DFT results

When a nanosheet of Te₂O₃F₂ [P-1, no. 2] (1 layer) is calculated with HSE06+D3, the calculated electronic band gap is 4.89 eV.
When HfCuGe2 [P4/nmm] is calculated with r2SCAN, the density of electronic states g(E) within roughly 0.4 eV on either side of the Fermi level is 0.348 states/eV per atom.
We ran HSE06 on Ga₆AlAsSb₆ [Imm2, no. 44] and found that its calculated widest gap in the density of states around E_F is 0.904 eV and its calculated energy separation between the highest filled and lowest empty states is 0.904 eV.
When a neutral N vacancy in HfZr3CN3 [Pm-3m] (32-atom cell, from the pure elements) is calculated with optPBE-vdW, the ΔE_f is 3.70 eV.